Simulation summary

Compound & Symmetry & Method & Magnetic moment per atom [μB per atom] \\
\hline
monoclinic K15In7Ir8O30 & C2/m, No. 12 & r²SCAN & 0.00 \\
orthorhombic Pt3PbSn5 & Imm2, No. 44 & r²SCAN & 0.00 \\
monoclinic Ca2Zr3O8 & C2/m, No. 12 & r²SCAN & 0.00 \\
cubic Ta3Co2Si & Fd-3m, No. 227 & r²SCAN & 0.34 \\